crystal; case; theory; remark; ¹¹⁵In nuclear quadrupole coupling constant (C_Q) [MHz]; quadrupolar asymmetry
a-InGaZnO4 cooled at a rate of 3 × 10¹² K/s; "In atom (bonded to 5 O; 3.98 Å from the defect) at an O vacancy holding one H (charge -1; as H on metal; the missing O was bonded to 1 Ga and 2 Zn; nearest metals Ga at 1.8 Å, Zn at 2.0 Å, Zn at 2.7 Å, Ga at 3.0 Å and Ga at 3.3 Å)"; r2SCAN meta-GGA; "such values missed their lab check, which had only other elements; a learned potential made the glass; metals trap two of the electrons, and in HSE06 such forms are almost never as stable as charge +1; includes a lasting rearrangement of the glass"; 92; 0.62